Calculated properties

| crystal | symmetry | method | result |
|---|---|---|---|
| β-Ge3N4 | - | r²SCAN with independent particles and HSE06's gap, at 589 nm | birefringence at 589 nm, if that lies below the direct gap 0.027; refractive index at 589 nm, if that lies below the direct gap 2.13 |
| ScP3O9 | #9 | r²SCAN with independent particles and HSE06's gap, at 589 nm | birefringence at 589 nm, if that lies below the direct gap 0.017; refractive index at 589 nm, if that lies below the direct gap 1.60 |
| La4Ti3O12 | #148 | r²SCAN with independent particles and HSE06's gap, at 589 nm | birefringence at 589 nm, if that lies below the direct gap 0.129; refractive index at 589 nm, if that lies below the direct gap 2.30 |
| SrCaCd2O4 | R-3m | r²SCAN with independent particles and HSE06's gap, at 589 nm | birefringence at 589 nm, if that lies below the direct gap 0.035; refractive index at 589 nm, if that lies below the direct gap 2.06 |
| InO(OH) | #31 | r²SCAN with independent particles and HSE06's gap, at 589 nm | birefringence at 589 nm, if that lies below the direct gap 0.010; refractive index at 589 nm, if that lies below the direct gap 1.91 |
| La3In2Ga3O12 | #230 | an independent-particle absorption spectrum (r²SCAN, shifted to HSE06's gap) | birefringence at 589 nm, if that lies below the direct gap 0.000; refractive index at 589 nm, if that lies below the direct gap 1.96; theoretical height of the onset of absorption above the band gap 0.13 eV; birefringence at 589 nm 0.000; refractive index at 589 nm 1.957 |